DFT results

Ce2S2Te in I4/mmm
functional: MACE-MPA-0 (machine-learned potential)
enthalpy of formation: -1.64 eV per atom